Computed values

Compound; Space group; System; Theory; Total energy with respect to the I4/mmm configuration with 100% unlike-atom pairs [meV atom⁻¹]
CoNiAgAl3; P4mm; -; PET-OMat-S (machine-learned potential); -13.94
HfZrTi2Pd2; I4/mmm; I4/mmm configuration, 80% heteroatomic pairs; SevenNet-0 (machine-learned potential); -0.457